- C16H15NO4S (space group P-1): r2SCAN+rVV10 m<sub>h</sub> at 3° to [100] 5.8 m_0, hole effective mass at 12° from the normal to the ac plane 26 m_0, effective hole mass along a direction tilted 13° from the c axis 42 m_0
- Fr<sub>2</sub>RbMnO<sub>4</sub> (space group Imm2): r2SCAN+U hole effective mass along [010] 16 m_0, hole effective mass along the c axis 23 m_0, m<sub>h</sub>* along a 26 m_0
- Cs<sub>4</sub>TcSiS<sub>6</sub> (space group P1): r2SCAN+rVV10 hole mass m<sub>h</sub> at 4° off the b-axis 15 m_0, hole mass along an axis tilted 2° from [10−1] 25 m_0
- InSbS3 (space group C2/m): r2SCAN+rVV10 hole effective mass along [010] 0.45 m_0, hole mass along an axis tilted 9° from [10−1] 1.1 m_0, m<sub>h</sub>* (27° from c*) 3.9 m_0
- Sr<sub>2</sub>MnSbO<sub>6</sub> (space group I4/m): r2SCAN+U ab-plane hole mass 1.7 m_0, hole effective mass along the c axis 0.44 m_0
- Tl<sub>2</sub>TbBiSe<sub>4</sub> (space group P2/m): r2SCAN+rVV10 m<sub>h</sub>* (7° from c*) 0.24 m_0, hole effective mass perpendicular to that direction 0.49 m_0
- Tl<sub>2</sub>Cr<sub>2</sub>TeS<sub>6</sub> (space group C2/m): r2SCAN hole mass along an axis tilted 9° from [101] 0.33 m_0, hole effective mass perpendicular to that direction 3.2 m_0
- Na5IO4Cl2 (space group Amm2): r2SCAN hole effective mass along [010] 8.0 m_0, hole effective mass along the c axis 19 m_0, m<sub>h</sub>* along a 26 m_0
- CrNbF6 (space group P-1): r2SCAN+U hole mass along an axis tilted 6° from [10−1] 16 m_0, hole effective mass at 9° from the normal to the ac plane 26 m_0, hole mass along an axis tilted 9° from [101] 44 m_0
- C<sub>3</sub>H<sub>11</sub>Br<sub>3</sub>InNSi (space group P2<sub>1</sub>/c): r2SCAN+rVV10 hole effective mass along [010] 8.4 m_0, hole mass along an axis tilted 5° from [10−1] 9.6 m_0, hole effective mass at 24° from the a* axis 46 m_0
- K<sub>2</sub>Mn<sub>3</sub>Br<sub>2</sub>Cl<sub>6</sub> (space group R-3m): r2SCAN+U+rVV10 ab-plane hole mass 1.6 m_0
- C<sub>8</sub>H<sub>7</sub>BrO<sub>2</sub>Ru (space group P-1): r2SCAN+rVV10 effective hole mass along a direction tilted 8° from the c axis 7.0 m_0, hole mass m<sub>h</sub> at 18° off the b-axis 26 m_0
- Ac<sub>2</sub>SnCl<sub>2</sub> (space group P-3m1): r2SCAN+rVV10 ab-plane hole mass 0.79 m_0, hole effective mass along the c axis 4.5 m_0
- Bi(SeO3)Cl (space group P212121): r2SCAN hole effective mass along [010] 7.0 m_0, hole effective mass along the c axis 8.1 m_0, m<sub>h</sub>* along a 15 m_0
- Sc<sub>3</sub>SbO<sub>7</sub> (space group Cmcm): r2SCAN m<sub>h</sub>* along a 0.80 m_0, hole effective mass along the c axis 2.2 m_0, hole effective mass along [010] 3.2 m_0
- Bi<sub>3</sub>ScMo<sub>2</sub>O<sub>12</sub> (space group C2/c): r2SCAN m<sub>h</sub>* (5° from c*) 1.2 m_0, m<sub>h</sub> at 5° to [100] 2.6 m_0, hole effective mass along [010] 7.5 m_0
- LiTiO<sub>2</sub> (space group Fddd): r2SCAN+U hole effective mass along the c axis 1.7 m_0, m<sub>h</sub>* along a 4.9 m_0, hole effective mass along [010] 16 m_0
- sodium carbide (space group I4<sub>1</sub>/acd): r2SCAN ab-plane hole mass 3.7 m_0, hole effective mass along the c axis 8.3 m_0
- CsVH<sub>2</sub>Br<sub>8</sub> (space group P-1): r2SCAN+rVV10 hole mass along an axis tilted 16° from [110] 1.3 m_0, hole effective mass at 24° from the a* axis 2.7 m_0, effective hole mass along a direction tilted 11° from the c axis 5.8 m_0
- Ce<sub>3</sub>N<sub>4</sub> (space group R-3m): r2SCAN ab-plane hole mass 0.98 m_0
- Cs<sub>3</sub>Nb<sub>2</sub>I<sub>9</sub> (space group P6<sub>3</sub>/mmc): r2SCAN+rVV10 ab-plane hole mass 2.0 m_0
- Zr2(AsO4)2(SO4) (space group Cc): r2SCAN effective hole mass along a direction tilted 3° from the c axis 3.3 m_0, hole effective mass along [010] 8.2 m_0, hole effective mass at 3° from the a* axis 38 m_0
- CsMnNpS<sub>3</sub> (space group P2<sub>1</sub>/m): r2SCAN+rVV10 hole effective mass along [010] 0.29 m_0, m<sub>h</sub>* along a 18 m_0
- Li<sub>2</sub>RuH<sub>6</sub> (space group Immm): r2SCAN m<sub>h</sub>* along a 0.96 m_0
- Cs<sub>2</sub>PuO<sub>3</sub> (space group Cmc2<sub>1</sub>): r2SCAN hole effective mass along the c axis 1.6 m_0
- GeHF<sub>5</sub> (space group Cc): r2SCAN+rVV10 effective hole mass along a direction tilted 5° from the c axis 5.8 m_0
- NaCrSe<sub>2</sub> (space group R-3m): r2SCAN ab-plane hole mass 1.6 m_0, hole effective mass along the c axis 7.1 m_0
- o'-phosphorus pentoxide: r2SCAN+rVV10 hole effective mass along [010] 1.3 m_0, m<sub>h</sub>* along a 18 m_0, hole effective mass along the c axis 19 m_0
- C<sub>9</sub>H<sub>8</sub>BrIOSe (space group P2<sub>1</sub>): r2SCAN+rVV10 hole effective mass along [010] 1.6 m_0, hole mass along an axis tilted 11° from [10−1] 14 m_0, hole mass along an axis tilted 9° from [101] 27 m_0
- Mn<sub>7</sub>(PO<sub>4</sub>)<sub>6</sub> (space group P-1): r2SCAN+U m<sub>h</sub> at 3° to [100] 2.0 m_0, m<sub>h</sub>* (4° from c*) 30 m_0
- SrCaMnSe<sub>3</sub> (space group Cmcm): r2SCAN+rVV10 hole effective mass along the c axis 1.8 m_0, hole effective mass along [010] 3.6 m_0, m<sub>h</sub>* along a 15 m_0
- V<sub>4</sub>OF<sub>11</sub> (space group P1): r2SCAN+U m<sub>h</sub> at 4° to [100] 8.5 m_0, hole effective mass at 5° from the normal to the ac plane 22 m_0